DFT results

Task: estimate the MACE-MPA-0+D3(BJ) (machine-learned potential) result for Cd$_2$Sn$_4$Zn$_2$O$_7$N (P1, #1) (far pair).
Answer: interaction energy of the pair (negative for attraction) 0.025 eV

Q: What does GGA-PBEsol give for PbRuTeO$_6$ (P312, #149)?
A: The volume is 14.1 Å³ per atom.

Task: estimate the SOGGA result for a (010) slab of intermetallic Pd$_4$CuSn (C2/m, #12) (4.3 Å film) (remark: doubtful: it includes the strain energy of another functional's geometry).
Answer: surface energy 1.88 J/m²

Task: estimate the HSE result for a V$_{\mathrm{Li}}$ (q = 0) center (next to 6 Cl) in ordered LiCl$_{0.75}$Br$_{0.25}$ (Pm-3m, #221) (32-atom cell, from the pure elements) (remark: doubtful: it includes the strain energy of another functional's geometry).
Answer: defect formation energy 5.53 eV

Task: estimate the r²SCAN result for tantalum cobalt iridium germanide (Ta$_2$CoIrGe$_2$) (Cmm2, #35).
Answer: density 12.07 g/cm³, mean distance to the nearest neighbour 2.507 Å, lattice constant a 8.333 Å, lattice constant b 8.398 Å, lattice constant c 5.965 Å and mean distance from Co to its 8 nearest neighbours 2.527 Å

Q: What does r²SCAN give for ordered AlP$_{0.25}$As$_{0.75}$ (Pmn2$_1$, #31)?
A: The lattice constant a is 3.979 Å, the lattice constant b is 15.93 Å and the lattice constant c is 5.623 Å.

Task: estimate the PET-OMAD-S (machine-learned potential) result for intermetallic TaTi$_2$NbAl$_4$ (I4/mmm, #139).
Answer: shear modulus (Hill average) 60.31 GPa, Young's modulus (Hill average) 156.1 GPa, highest zone-centre vibration of the computed cell 330.2 cm⁻¹, energy of mixing from TiNbAl2 and TaTiAl2 in the P4/mmm structure 0.262 meV/atom and Poisson's ratio (Hill average) 0.294

Q: What does AM05 give for an O$_{\mathrm{i}}$ (q = 0) center in CsCaSbCl$_6$ (P312, #149) (27-atom cell, from the pure elements)?
A: The defect formation energy is 0.48 eV.

Q: What does GGA-PBEsol give for rubidium tin chloride (RbSnCl$_3$) (Amm2, #38)?
A: The lattice constant a is 5.507 Å, the lattice constant b is 7.614 Å, the lattice constant c is 7.995 Å, the density is 3.076 g/cm³, the mean distance to the nearest neighbour is 2.861 Å and the shortest distance between two atoms is 2.735 Å.

Q: What does HSE give for a neutral Se vacancy in Hg2ZnSeTe2 (P3m1) (24-atom cell, from the pure elements) (remark: doubtful: it includes the strain energy of another functional's geometry)?
A: The defect formation energy is 1.72 eV.

Q: What does MACE-MPA-0 (machine-learned potential) give for a Cl$_{\mathrm{O}}$ center (4-fold site) in sodium uranium oxide (NaUO$_3$) (Pnma, #62) (1 in 24)?
A: The substitution energy is 3.12 eV.

Q: What does r²SCAN give for a neutral La vacancy in La2Au2Al (P4/mbm) (30-atom cell)?
A: The mean outward shift of the defect site's first shell of neighbours is -0.408 Å and the largest shift of a host atom is 1.007 Å.

Task: estimate the LDA result for a 2D slab of Ag$_2$TeCl$_6$ (R-3, #148) (2 layers).
Answer: electron affinity 4.80 eV

Q: What does GGA-PBEsol give for Lu4HfN4 (I4/m)?
A: The energy of formation is -1.72 eV per atom.

Task: estimate the GGA-PBEsol result for AlGaSSe$_2$ (Cc, #9) (remark: doubtful: it relaxed to a cell whose proportions differ from the given one's by over 8%).
Answer: bulk modulus 32 GPa

Q: What does LDA give for a Ti$_{\mathrm{Sn}}$ center in CuSbSnS$_4$ (Imma, #74) (1 in 4)?
A: The density of states within about 0.4 eV of the Fermi level is 0.262 states/eV per atom.